Compound  Space group  Case  Theory  Remark  Result
bare NiSi (010) substrate (Pnma axes, b < a, c)  -  Si atom (bonded to 3 H and N, and to 2 Ni of the surface) of intact adsorbed trisilylamine, coverage 0.89 × 10¹⁴ cm⁻²  r²SCAN on r²SCAN+rVV10 geometries  the thin slab distorts; the surface is metastable, as it has a lower form; partly dissociated, with a bond stretched by over 18%; at best metastable, as a reacted form is lower  net Bader charge of the silicon atom in the ground state 2.26 e; Si Bader charge (core-hole state, incl. hole charge) 1.18 e; increase in the adsorbate's Bader electron population with the core hole (an overestimate of the charge transfer) 1.04
bare CoSi2(111), ending in a Si-Co-Si trilayer  -  surface Si atom (bonded to 3 Co and 3 Si, and to O of the adsorbate; 0.1 Å below the adsorbate-free surface's top heavy atom) beside intact adsorbed Mo(CO)6, coverage 0.91 per nm²  r²SCAN on r²SCAN+rVV10 geometries  at best metastable, as a reacted form is lower  net Bader charge of the silicon atom in the ground state 1.13 e; Si Bader charge (core-hole state, incl. hole charge) 0.24 e
alpha-quartz silica  -  H interstitial defect, net charge -1 e  r²SCAN  -  Bader charge on a single Si atom at 2.8 Å from the defect centre 3.22 e; Bader charge on a single O atom at 2.9 Å from the defect centre -1.62 e; Bader charge on a single Si atom at 3.0 Å from the defect centre 3.23 e; Bader charge on a single Si atom at 3.1 Å from the defect centre 3.23 e; Bader charge on a single O atom at 3.2 Å from the defect centre -1.62 e; Bader charge on a single O atom at 3.3 Å from the defect centre -1.60 e
Si(100)-(2×1), with one Cl on each dimer atom  -  surface Si atom (bonded to Cl and 3 Si; 1.9 Å below the adsorbate-free surface's top heavy atom; one of 2 alike) beside reacted GaEt3 (split into C4H10ClGa (with Cl from the slab, with no bond to the surface) and C2H5 (on Si)), coverage 0.85 per nm²  r²SCAN on r²SCAN+rVV10 geometries  other products may be lower  net Bader charge of the silicon atom in the ground state 0.67 e; Si Bader charge (core-hole state, incl. hole charge) -0.50 e
beta-silicon nitride  P6_3/m  N vacancy, N site (3 × Si, 1.73–1.74 Å), q = -1  r²SCAN  the vacancy's electrons may be shared out unevenly  Bader charge on a single Si atom at 3.1 Å from the defect centre 3.08 e; Bader charge on a single Si atom at 3.2 Å from the defect centre 3.07 e; mean Bader charge per atom for 2 N atoms lying 3.2 Å from the defect center -2.31 e; mean Bader charge per atom for 2 Si atoms lying 4.5 Å from the defect center 3.09 e
4H-silicon carbide  -  carbon divacancy, 4H structure, charge state -2, at the carbon site coordinated by 4 silicon atoms at 1.89 Å  r²SCAN  the vacancy's electrons may be shared out unevenly  Bader charge on a single Si atom at 1.0 Å from the defect centre 1.09 e; Bader charge on a single Si atom at 2.2 Å from the defect centre 1.89 e; net Bader charge of one silicon atom located 2.3 Å from the center of the defect, for the lower-valued of 2 kinds of site there 1.81 e; Si QTAIM charge (single atom, 2.3 Å from the defect centre, higher-valued of 2 site types there) 1.88 e; Bader charge on a single Si atom at 2.4 Å from the defect centre 1.78 e; net Bader charge of one carbon atom located 2.6 Å from the center of the defect, for the lower-valued of 2 kinds of site there -2.70 e